Calculated properties

crystal; symmetry; functional; result
CaCuSb; P63/mmc; r²SCAN; "spin polarization of the current (negative for minority spin) 0.00 %; smallest principal value of the plasma frequency tensor 0.22 eV; max. eigenvalue of the ω_p tensor 0.44 eV; ρ_0λ along the optimal transport axis 904.2 10⁻¹⁶ Ω m²; root mean square Fermi velocity 2.79 10⁵ m/s; a-axis plasma frequency 0.44 eV"
ZrCoGa; P-62m; r²SCAN; "spin polarization of the current (negative for minority spin) 9 %; smallest principal value of the plasma frequency tensor 2.08 eV; max. eigenvalue of the ω_p tensor 3.15 eV; ρλ 21.7 10⁻¹⁶ Ω m²; ρ_0λ along the optimal transport axis 15.1 10⁻¹⁶ Ω m²; ρλ along the worst axis 27.9 10⁻¹⁶ Ω m²"
ThCoGa; P-62m; r²SCAN; "spin polarization of the current (negative for minority spin) 0.00 %; smallest principal value of the plasma frequency tensor 2.63 eV; max. eigenvalue of the ω_p tensor 3.65 eV; ρλ 17.8 10⁻¹⁶ Ω m²; ρ_0λ along the optimal transport axis 12.5 10⁻¹⁶ Ω m²; ρλ along the worst axis 22.5 10⁻¹⁶ Ω m²"
LiLaAl; Imma; r²SCAN; "spin polarization of the current (negative for minority spin) 15 %; smallest principal value of the plasma frequency tensor 2.90 eV; max. eigenvalue of the ω_p tensor 4.60 eV; ρλ 17.7 10⁻¹⁶ Ω m²; ρ_0λ along the optimal transport axis 12.9 10⁻¹⁶ Ω m²; ρλ along the worst axis 24.3 10⁻¹⁶ Ω m²"